First-principles data

NiTi13O28 [C2/m] by r2SCAN+U → enthalpy of formation -3.1 eV/atom
Fe4CoAs4 [I4/m] by r2SCAN → area-weighted mean surface energy from the Wulff construction 0.56 J/m^2, equilibrium morphology flatness 1, elongation of the equilibrium crystal shape 2.35
Zn15PdTe15 [Pmn21, no. 31] by HSE06 → bandgap calculated with spin–orbit coupling (SOC) 1.34 eV
VCrCo2 [Fm-3m] by r2SCAN → elastic shear modulus 94 GPa, E 245 GPa
Li5AlTe4 [P21/m, no. 11] by r2SCAN → incompressibility 22 GPa
YScN2 [R-3m] by derived from HSE06, and from the study of doping limits (r2SCAN, against HSE06's band edges) → energy difference between the n-type and p-type doping limits 3.14 eV
(40-1) GaAl3O6 surface [Cm, no. 8] by r2SCAN → specific surface energy 1.4 J/m^2
Fe2O(NO3)4 [C2, no. 5] by r2SCAN+U+rVV10 → D_calc 2.52 g/cm^3, formation energy ΔEcp relative to the most competing phases 32 meV per atom
NiAlCrO4 [Imma, no. 74] by r2SCAN+U → magnetic moment 0.1 Bohr magnetons per atom
TlCu3S2 [C2/m, no. 12] by HSE06 → calculated Eg (direct) 1.36 eV, bandgap calculated with spin–orbit coupling (SOC) 1.03 eV
(112) HfNiSi surface [Pnma, no. 62], no spin by r2SCAN → specific surface energy 2.3 J/m^2
Ca4HfC9 [Im-3m, no. 229] by r2SCAN → D_calc 3.85 g/cm^3, formation energy ΔEcp relative to the most competing phases 67 meV per atom, energy of cohesion 6.23 eV/atom
Mg2Pd6Si [Fm-3m, no. 225] by r2SCAN → mean atomic volume 16 Å^3/atom
V3Re2Os2Al [I4/mmm, no. 139] by r2SCAN → mean atomic volume 14 Å^3/atom
Fe2CoNiSb8 [P-1] by r2SCAN → enthalpy of formation 0.0 eV/atom
Ba2Sc2(B2O5)(BO3)2 [P-1] by r2SCAN → enthalpy of formation -3.2 eV/atom